Simulation summary

Task: estimate the PBEsol result for PuNi5 in P6/mmm, #191 (ε_biax = +0.5% in the (0001) plane).
Answer: calculated bandgap energy 0.00 eV